With RPBE, we obtain for Sb diffusion along the Σ11 (113)[1-10] symmetric tilt grain boundary in fcc Ir (remark: the same calculation in r2SCAN missed its lab check) a segregation energy relative to the most stable site in bulk Ir (negative = favourable) of -0.60 eV. With r²SCAN, we obtain for Si diffusion along the coincidence interface of Ir(111) with Ti-terminated TiN(111) (matched at 16:13 surface cells, rotated by 13.9°, TiN strained by 0.8% and 0.8%) (remark: this method missed its lab check; an idealized interface; metastable, as the host can rebuild around the defect) a segregation energy relative to the most stable site in bulk Ir (negative = favourable) of -0.07 eV.